Simulation summary

## organosilicate glass (SiCOH) in porous form (methyl:Si = 2:3, cell formula Si27C18O45H54), reaction Si-CH3 + H2O → Si-OH + CH4 of one molecule with one Si-CH3 bond, one representative site, d(Si–C) = 1.84 Å, attacked Si bound to 3 O + 1 C, leaving C to 3 H + 1 Si, ∠Si–C–X = 111°, 111°, 111°
r2SCAN on r2SCAN+rVV10 geometries results
remark: barely checked against measurements; the glass is a bond-switching model; probably about 0.2 eV too low, to judge by coupled cluster on molecules
ΔE‡ (relative to the separated gas molecule and glass): 1.98 eV
barrier height from the molecule's lowest-energy configuration adjacent to the bond: 2.30 eV

## amorphous Al2O3 film surface with an areal OH density of 7.2/nm², reaction [C2H5S]* + MoO2Cl2 → Cl* + [C2H5S]MoO2Cl at a full inhibitor layer of ethanethiol (bound by EtSH + OH* → C2H5S* + H2O; 4.5 per nm²), 1.11 nm² periodic slab model
HSE06-D3(BJ)//r2SCAN+rVV10 results
remark: not checked against measurements; one patch of a glass that a learned potential made; the slab has a lower form
TS energy relative to separated reactants: -0.61 eV
activation barrier relative to the adsorbed state: 0.52 eV
ΔEr for forming the adsorbed products from the non-interacting reactants: -1.28 eV
ΔE, separated reactants → separated products: -0.18 eV

## clean tungsten (110) surface, reaction [C5H7O2]* + HfCpCl3 → Cl* + [C5H7O2]Hf(C5H5)Cl2* (HfCpCl3 = trichloro(cyclopentadienyl)hafnium) at a full inhibitor layer of acetylacetone (enol) (bound by Hacac → C5H7O2* + ½ H2; 2.7 per nm²), 1.48 nm² periodic slab model
r2SCAN+rVV10 results
remark: not checked against measurements; from a constrained structure, not a true saddle
TS energy relative to separated reactants: 1.28 eV
activation barrier relative to the adsorbed state: 1.85 eV

## clean platinum (111) surface, reaction [C5H14NSi]* + MoO2Cl2 → Cl* + [C5H14NSi]MoO2Cl* at a full inhibitor layer of (dimethylamino)trimethylsilane (bound by SiMe3(NMe2) → SiC5H14N* + ½ H2; 1.8 per nm²), 1.67 nm² periodic slab model
optB88-vdW//r2SCAN+rVV10 results
remark: not checked against measurements; the top may be a constrained point on the way into the layer
TS energy relative to separated reactants: -0.27 eV

## bare Ru(0001), reaction Hf(NMe2)4 → C8H23HfN4* + H* (by C-H scission; Hf(NMe2)4 = tetrakis(dimethylamido)hafnium) at a full inhibitor layer of hexafluoroacetylacetone (enol) (bound by Hhfac → C5HO2F6* + ½ H2; 2.5 per nm²), less one molecule per cell,, 1.57 nm² cell
optB88-vdW//r2SCAN+rVV10 results
remark: not checked against measurements
TS energy relative to separated reactants: -1.49 eV
activation barrier relative to the adsorbed state: 0.21 eV
transition-state energy difference between the inhibited and uninhibited surfaces (inhibited − uninhibited, each at its best site): 1.23 eV
ΔEr for forming the adsorbed products from the non-interacting reactants: -2.04 eV

## Si32C16O48H32 supercell representing OSG (SiCOH) with one CH2 bridge per three oxygen bridges, reaction Si-O + HCl → Si-Cl + H-O of one molecule with one Si-O bond, minimum from a search over such bonds
r2SCAN on r2SCAN+rVV10 geometries results
remark: barely checked against measurements; the glass is a bond-switching model; probably about 0.2 eV too low, to judge by coupled cluster on molecules; the attacked bond doesn't fully break
ΔE‡ (relative to the separated gas molecule and glass): 1.11 eV

## amorphous Ta2O5 with 4.7 OH per nm², reaction O-H* + MoO2Cl2 → O-MoO2Cl* + HCl at a full inhibitor layer of bis(dimethylamino)dimethylsilane (bound by SiMe2(NMe2)2 + H* → SiC4H12N* + C2H7N; 3.1 per nm²), 1.27 nm² cell
HSE06-D3(BJ)//r2SCAN+rVV10 results
remark: not checked against measurements; an unconfirmed saddle; one patch of a glass that a learned potential made; the slab has a lower form
TS energy relative to separated reactants: 0.43 eV
activation barrier relative to the adsorbed state: 1.35 eV
transition-state energy difference between the inhibited and uninhibited surfaces (inhibited − uninhibited, each at its best site): 1.81 eV

## amorphous HfO2 with 6.7 OH per nm², reaction O-H* + Hf(NMe2)4 → O-Hf(NMe2)3* + HNMe2 (Hf(NMe2)4 = tetrakis(dimethylamido)hafnium) at a full inhibitor layer of 1,2,4-triazole (bound by triazole + OH* → C2H2N3* + H2O; 4.2 per nm²), 1.19 nm² cell
optB88-vdW//r2SCAN+rVV10 results
remark: not checked against measurements; one patch of a glass that a learned potential made
TS energy relative to separated reactants: -0.16 eV
activation barrier relative to the adsorbed state: 1.34 eV
transition-state energy difference between the inhibited and uninhibited surfaces (inhibited − uninhibited, each at its best site): 1.86 eV